First-principles data

r²SCAN+rVV10 with HSE06 band edges gives a Pm-3m SrTiO3 (100)/Fd-3m Ge (100) heterostructure (remark: this method missed its lab check) a hole barrier from the film into the substrate of -3.10 eV and an electron barrier from the substrate into the film of -0.44 eV. r²SCAN+rVV10 with HSE06 band edges predicts that R-3 ZnPtF6(01-12) on R3m InGaZnO4(11-20) has a hole barrier from the film into the substrate of -1.78 eV and an electron barrier from the substrate into the film of -0.50 eV. HSE06 hybrid DFT predicts that I-42d MgSiAs2(001) on Fd-3m Si(100), fit 3 (remark: this method missed its lab check) has a hole barrier from the film into the substrate of -0.53 eV and an electron barrier from the substrate into the film of 0.09 eV. r²SCAN+rVV10 with HSE06 band edges gives Fd-3m MgSc2S4(110) on F-43m CuCl(110) a hole barrier from the film into the substrate of -1.37 eV and an electron barrier from the substrate into the film of -1.13 eV. r²SCAN+rVV10 with HSE06 band edges gives a Pnma Ca2Ge (011)/F-43m AlSb (110) heterostructure a hole barrier from the film into the substrate of 0.32 eV and an electron barrier from the substrate into the film of -0.54 eV. r²SCAN+rVV10 with HSE06 band edges predicts that a P-4m2 AlInP2 (100) [zincblende (110)]/Pnma SrCO3 (001) heterostructure has a hole barrier from the film into the substrate of 2.32 eV and an electron barrier from the substrate into the film of -1.90 eV. r²SCAN+rVV10 with HSE06 band edges predicts that a F-43m HoNiSb (100)/Pnnm RuAs2 (101) heterostructure (remark: 4f levels left out) has a hole barrier from the film into the substrate of 0.20 eV and an electron barrier from the substrate into the film of -0.38 eV. r²SCAN+rVV10 with HSE06 band edges predicts that an Ia-3 In2O3 (100)/P42/mnm Bi2MgO6 (100) heterostructure has a hole barrier from the film into the substrate of -0.01 eV and an electron barrier from the substrate into the film of 1.52 eV. r²SCAN+rVV10 with HSE06 band edges predicts that P4/nmm NdOCl(001) on I-42d CaGeN2(001) (remark: 4f levels left out) has a hole barrier from the film into the substrate of -1.86 eV and an electron barrier from the substrate into the film of 0.07 eV. r²SCAN+rVV10 with HSE06 band edges gives a P42/mnm SnO2 (100)/Pm-3m KNiF3 (110) heterostructure a hole barrier from the film into the substrate of 0.67 eV and an electron barrier from the substrate into the film of -2.73 eV. r²SCAN+rVV10 with HSE06 band edges gives a P-1 HfZrO4 (101) [baddeleyite (-101)]/Fm-3m SrF2 (110) heterostructure a hole barrier from the film into the substrate of 3.11 eV and an electron barrier from the substrate into the film of -0.59 eV. r²SCAN+rVV10 with HSE06 band edges predicts that Pa-3 MgTe2(100) on I-42m Cu2HgSiTe4(110) has a hole barrier from the film into the substrate of -0.40 eV and an electron barrier from the substrate into the film of 0.65 eV. r²SCAN+rVV10 with HSE06 band edges gives P-6m2 InSe(0001) on P-3m1 La2O3(0001) a hole barrier from the film into the substrate of 0.58 eV and an electron barrier from the substrate into the film of -3.59 eV. r²SCAN+rVV10 with dielectric-dependent hybrid r²SCAN band edges gives a F-43m AlAs (110)/I-42d CuAlSe2 (110) heterostructure a hole barrier from the film into the substrate of 0.17 eV. HSE06 hybrid DFT gives a F-43m AlSb (110)/I-42d CuGaTe2 (110) heterostructure, fit 3 (remark: this method missed its lab check) a hole barrier from the film into the substrate of 0.07 eV and an electron barrier from the substrate into the film of 0.41 eV. r²SCAN+rVV10 with HSE06 band edges gives a P3121 Te (10-10)/Fm-3m NiO (100) heterostructure a hole barrier from the film into the substrate of 1.33 eV and an electron barrier from the substrate into the film of -2.88 eV.